According to rev-vdW-DF2//r²SCAN+rVV10, the ligand transfer F* + BCl3 → Cl* + BFCl2, which hands Cl to a top Al atom (originally bonded to 3 O and 3 F; already with 2 Cl in place of as many F) on fluorinated α-Al2O3(0001) with 15.3 F/nm² (1.37 nm² cell) (remark: r2SCAN+rVV10 missed its lab check on barriers; a lower path may exist; a surface atom is also pulled from its site) has a saddle-point energy relative to the separated reactants of 1.48 eV and a reverse activation barrier relative to the adsorbed products of 0.66 eV.